We ran DFT-PBEsol on CdMn3Se2Te2 (R3m) (at 0.5 GPa) (remark: not the ground state) and found that its relative volume variation is -1.243 %.